First-principles data

formula, space group, case, theory, remark, result, measured
Ti3VCN3(11-20) surface, "R3m, rhombohedral", 5.9-Å-thick slab, DFT (PBEsol), -, theoretical band gap 0.00 eV, -
Ti5IrGa2, "I4/mmm, tetragonal", -, r²SCAN+SOC, -, DOS within ~0.4 eV of EF 0.773 states/eV per atom, -
VMoN2, P-6m2, -, HSE06 hybrid DFT, -, DOS within ~0.2 eV of EF 0.398 states/eV per atom; mean Fermi speed 5.122 10⁵ m/s, -
Au3TaSe4, "P-43m, cubic", "neutral Se_Au defect, 32-atom simulation cell", CAM-B3LYP, "doubtful: the moment doesn't fit the electron count, so bands are partly filled on this k-mesh", theoretical max. energy gap near EF 0.701 eV; theoretical electronic gap between occupied and empty levels 0.000 eV; total spin magnetic moment of the cell 0.500 μB; maximum local spin moment 0.235 μB, -
Fe5NiAl6(010) surface, "Cmmm, orthorhombic", 6.0-Å-thick slab, DFT (PBEsol), -, theoretical band gap 0.00 eV, -
CsAgO, "I4/mmm, tetragonal", -, RS-DDH, -, theoretical band gap 3.63 eV, -
HfMoCr4, "F-43m, cubic", "neutral Va_Cr defect, 24-atom simulation cell", AM05, -, DOS within ~0.4 eV of EF 0.998 states/eV per atom, -
ordered Sn0.5Ge2.5C, "Cm, monoclinic", "Al_C defect (next to 2 Ge and 2 Sn), 1 in every 8 substituted", DFT (PBEsol), doubtful: it relaxed to a cell whose proportions differ from the given one's by over 8%, DOS within ~0.4 eV of EF 0.147 states/eV per atom, -
ScVAu4, "P4/mmm, tetragonal", "neutral Va_Sc defect, 24 atoms per supercell, pure elements as reference", DFT (PBEsol), -, formation energy 3.63 eV, -
HgSnS(010) surface, "P21/m, monoclinic", 11.9-Å-thick slab, rMS-RPBEl, -, IP 4.06 eV, -
Ta2CoSi2(100) surface, "C2/m, monoclinic", 4.2-Å-thick slab, r2SCAN meta-GGA, -, work function Φ 4.40 eV, -
Y4SnPTe2, "P2/m, monoclinic", "neutral Va_Sn defect, 32-atom simulation cell", r²SCAN+SOC, -, DOS within ~0.4 eV of EF 0.380 states/eV per atom, -
CdZnPb2As4, I-4, -, SG4, -, enthalpy of formation 0.10 eV per atom, -
K2InBiBr6, "R3, rhombohedral", "Ti_Bi defect, 1 in every 4 substituted", r2SCAN meta-GGA, -, length of lattice vector a 8.017 angstrom; c-axis lattice parameter 20.50 angstrom; mean distance between the dopant and its 6 nearest neighbours 2.619 angstrom; volume change per atom -2.713 %, -
RhAg2F8, C2/m, -, r2SCAN meta-GGA, doubtful: it relaxed to a cell whose proportions differ from the given one's by over 8%, theoretical band gap 0.00 eV, -
ordered LaAl0.25Ga0.75, "C2/m, monoclinic", -, DFT (PBEsol), -, enthalpy of formation -0.56 eV per atom, -
Y3Fe2Ge7, "P2/m, monoclinic", "Sb_Ge defect (site 4 of 4), 1 in every 14 substituted", DFT (PBEsol), -, substitution energy E_sub 0.49 eV, -
ScPdGa, -, "slab model of the (001) surface, roughly 8 Å in thickness, outermost Ga sites occupied by In", DFT-LDA, -, DOS within ~0.2 eV of EF 0.900 states/eV per atom, -
Ge3Si11C2, P1, "neutral Si vacancy (site 9 of 11), 32-atom cell", MS-PBEl, -, DOS within ~0.4 eV of EF 0.136 states/eV per atom, -
NbW2Mo, "F-43m, cubic", -, HSE06 hybrid DFT, -, theoretical band gap 0.00 eV, -
ordered AlSb0.375P0.625, "C2, monoclinic", -, HSE06 hybrid DFT, -, theoretical band gap 1.30 eV, -
Hf6GaSb2, P-62m, "(10-10) surface, 6.5 Å film", HSE06 hybrid DFT, -, theoretical band gap 0.00 eV, -
MgV2O6(001) surface, "C2/c, monoclinic", 10.8-Å-thick slab, OFR2, doubtful: it includes the strain energy of another functional's geometry, specific surface energy 0.91 J m-2, -
Mg2PbS3, "P-3m1, trigonal", -, DFT (PBEsol), -, electron effective mass 0.37 mₑ, -
ordered In0.2Ga0.2Al0.6P, "Cm, monoclinic", "neutral H_i defect, 30 atoms per supercell, pure elements as reference", DFT (PBEsol), -, formation energy 1.56 eV, -
Ni3In7, Im-3m, "neutral In vacancy (7-fold site), 40-atom cell, Ni-rich", DFT (PBEsol), -, formation energy 0.99 eV, -
YVO4, "Cmcm, orthorhombic", -, r²SCAN+rVV10, -, theoretical max. energy gap near EF 3.676 eV; theoretical electronic gap between occupied and empty levels 3.676 eV, YVO4 (I41/amd): band gap 3.5 eV (host of activated phosphor)
MoAl5, "R-3c, rhombohedral", "As_Al defect (next to 9 Al and 3 Mo), 1 in every 40 substituted", r2SCAN meta-GGA, -, substitution energy E_sub 1.25 eV, -
SnSSe, "P63mc, hexagonal", "Ga_Sn defect, 1 in every 8 substituted", DFT-LDA, doubtful: it includes the strain energy of another functional's geometry, substitution energy E_sub 0.57 eV, -
CaC2-type BaO2(100) surface, -, 20.8-Å-thick slab, r2SCAN meta-GGA, -, IP 3.62 eV, -
ScVO3, "R-3, rhombohedral", -, DFT (PBEsol), -, bulk elastic modulus 206 GPa, -
Li2O(110) surface, "Fm-3m, cubic", 8.1-Å-thick slab, vdW-DF3-opt1, -, electron affinity 1.71 eV, -